First-principles data

As measured, unstrained MoBaO4 (scheelite, I41/a) has an optical gap of 4.3 eV (powder, solid-state synthesis at 900 C, crystallite size 154 nm, UV-Vis absorption). Within hybrid DFT (HSE06), scheelite-type MoBaO4 (+3% equibiaxial strain in (001), other strain components zero) is found to have a calculated smallest direct gap of 5.683 eV, an elastic strain energy of 11.10 meV per atom and a ⟨σ_∥⟩ (tension positive) of 3.523 GPa.
LiCu3 [Pm-3m] was studied in DFT (PBEsol), where its bulk modulus equals 108 GPa.
AgCuMgI4 [Ama2] was studied in GFN1-xTB (tight binding), where its bulk modulus equals 16 GPa.
Within MACE-MPA-0 (machine-learned potential), Zn2Cu4SiGeS8 [C2] (+2% axial strain in the [010] direction) is found to have a cell volume per atom of 18.9 Å³/atom.